First-principles data

- orthorhombic Zr4GaN2 (Cmcm, orthorhombic): r2SCAN magnetic moment per atom 0.00 μB/atom
- NaCu3Sb2 (C2/m): r2SCAN magnetic moment per atom 0.00 μB/atom
- monoclinic Ba24Cr7O44(SeO4) (Cm, monoclinic): r2SCAN magnetic moment per atom 0.00 μB/atom
- orthorhombic Ca3CuAg2 (Pnma, orthorhombic): r2SCAN+rVV10 magnetic moment per atom 0.00 μB/atom